DFT results

GW (G0W0 from PBE) gives AlIn2N3 (P-3m1) (same cell size and shape as AlSc2N3) a calculated smallest direct gap of 2.620 eV.